Computed values

* tin oxide SnO₂ in Fd3̄m, #227: DFT (r2SCAN) mass per unit volume 2.898 g cm⁻³, average nearest-neighbor distance ⟨dNN⟩ 1.914 Å, lattice parameter a 8.840 Å, average distance from the Sn site to its 4 nearest neighbors 1.914 Å; vs observed: SnO2 (tetragonal, P42/mnm): density 6950 kg/m³ (293 K)
* super-Cmcm InSb: DFT-PBEsol mass per unit volume 7.268 g cm⁻³, average nearest-neighbor distance ⟨dNN⟩ 2.994 Å, lattice parameter a 6.021 Å, b 6.236 Å, unit-cell parameter c 17.27 Å, minimum In–neighbor distance d_min 3.011 Å; vs observed: InSb (F-43m): density 5.78 g/cm³ (300 K)
* SnGeS₂ in Cmc2₁, #36: rev-vdW-DF2 mass per unit volume 4.563 g cm⁻³, average nearest-neighbor distance ⟨dNN⟩ 2.485 Å, lattice parameter a 5.656 Å, b 5.749 Å, unit-cell parameter c 11.43 Å, avg. 1NN shell distance (S site) 2.513 Å
* strontium tantalum tin silicide SrTaSn₂Si₂ in Amm2, #38: DFT-PBEsol mass per unit volume 6.929 g cm⁻³, average nearest-neighbor distance ⟨dNN⟩ 2.751 Å, lattice parameter a 7.366 Å, b 3.680 Å, unit-cell parameter c 9.942 Å, average distance from the Ta site to its 7 nearest neighbors 2.903 Å
* zinc-blende CdS in F-43m: DFT-PBE mass per unit volume 4.588 g cm⁻³, average nearest-neighbor distance ⟨dNN⟩ 2.570 Å, lattice parameter a 5.936 Å, average distance from the S site to its 4 nearest neighbors 2.570 Å; vs observed: density 4.82 g/cm³ (cubic), a = 5.83 Å (zincblende, 300 K)
* indium aluminum arsenide InAl₃As₄ in Pm, #6: DFT (r2SCAN) mass per unit volume 4.260 g cm⁻³, average nearest-neighbor distance ⟨dNN⟩ 2.473 Å, lattice parameter a 6.709 Å, b 4.074 Å, unit-cell parameter c 7.065 Å, β (conventional cell) 90.05 degrees
* InGa2AlSe6 in Cm: DFT-PBEsol mass per unit volume 5.433 g cm⁻³, average nearest-neighbor distance ⟨dNN⟩ 2.501 Å, lattice parameter a 16.00 Å, b 3.885 Å, unit-cell parameter c 7.589 Å, β (conventional cell) 102.0 degrees
* Sn₄S₂SeTe in C2/m, #12: DFT (r2SCAN) mass per unit volume 5.725 g cm⁻³, average nearest-neighbor distance ⟨dNN⟩ 2.919 Å, lattice parameter a 14.09 Å, b 4.250 Å, unit-cell parameter c 7.322 Å, β (conventional cell) 99.52 degrees
* cubic KTaO₃, +3% uniaxial strain along [110]: DFT-PBEsol mass per unit volume 6.907 g cm⁻³, average nearest-neighbor distance ⟨dNN⟩ 2.158 Å, shortest O–X distance (X in the first shell) 1.989 Å, longest O bond length in the first coordination shell 2.013 Å, ⟨ε⊥⟩ -0.759 %; vs observed: unstrained KTaO3 (cubic perovskite, Pm-3m): density 7.022 g/cm³ (calculated from crystal structure)
* intermetallic Li₃Bi in P6₃/mmc, #194: DFT-PBEsol mass per unit volume 4.649 g cm⁻³, average nearest-neighbor distance ⟨dNN⟩ 2.738 Å, lattice parameter a 4.742 Å, unit-cell parameter c 8.429 Å, average distance from the Bi site to its 11 nearest neighbors 2.934 Å; vs observed: Li3Bi (Fm-3m): density 5.03 g/cm³ (X-ray density)
* HgCu7S6Te2 in P3m1: DFT-PBEsol mass per unit volume 5.871 g cm⁻³, average nearest-neighbor distance ⟨dNN⟩ 2.265 Å, lattice parameter a 3.698 Å, unit-cell parameter c 26.11 Å, average distance from the Cu site to its 4 nearest neighbors 2.321 Å
* CSi₃ in P4̄m2, #115: DFT-PBEsol mass per unit volume 2.731 g cm⁻³, average nearest-neighbor distance ⟨dNN⟩ 2.055 Å, lattice parameter a 3.417 Å, unit-cell parameter c 5.013 Å, average distance from the C site to its 4 nearest neighbors 1.981 Å
* Ti3NO3 in R-3m: DFT-PBEsol mass per unit volume 4.576 g cm⁻³, average nearest-neighbor distance ⟨dNN⟩ 1.928 Å, lattice parameter a 6.010 Å, unit-cell parameter c 14.31 Å, avg. 1NN shell distance (Ti site) 2.025 Å
* MnFe3Pd2Pt2 in P4mm: DFT-PBE mass per unit volume 12.09 g cm⁻³, average nearest-neighbor distance ⟨dNN⟩ 2.689 Å, lattice parameter a 2.756 Å, unit-cell parameter c 14.92 Å, average distance from the Pt site to its 12 nearest neighbors 2.718 Å
* rock salt HfN in Fm3̄m, #225, +0.5% biaxial strain in the (001) plane: DFT (LDA) mass per unit volume 14.26 g cm⁻³, average nearest-neighbor distance ⟨dNN⟩ 2.228 Å, shortest N–X distance (X in the first shell) 2.228 Å, longest N bond length in the first coordination shell 2.243 Å, out-of-plane strain ε⊥ for the (001) orientation -0.168 %; vs observed: unstrained HfN (Fm-3m): density 14 g/cm³
* Heusler Co2MnTi in Fm-3m: DFT-PBE mass per unit volume 7.364 g cm⁻³, average nearest-neighbor distance ⟨dNN⟩ 2.528 Å, lattice parameter a 5.839 Å, average distance from the Ti site to its 8 nearest neighbors 2.528 Å